At the SevenNet-0 (machine-learned potential) level, Sn<sub>2</sub>PbSi [R3m] (remark: doubtful: it relaxed to a cell whose proportions differ from the given one's by over 8%) shows an elastic stiffness coefficient c<sub>44</sub> of 7.97 GPa, a Hill-averaged Poisson ratio of 0.413, a longitudinal sound speed in the polycrystalline material of 2.850 km/s, a shear sound speed (polycrystalline) of 1.096 km/s and an elastic-constant Debye temperature T<sub>D</sub> of 115.1 K.

According to MACE-MPA-0 (machine-learned potential), Zr<sub>2</sub>V<sub>3</sub>Ni [R-3m] has an elastic stiffness coefficient c<sub>44</sub> of 38.27 GPa, a Hill-averaged Poisson ratio of 0.370, a longitudinal sound speed in the polycrystalline material of 5.037 km/s, a shear sound speed (polycrystalline) of 2.286 km/s and an elastic-constant Debye temperature T<sub>D</sub> of 304.1 K.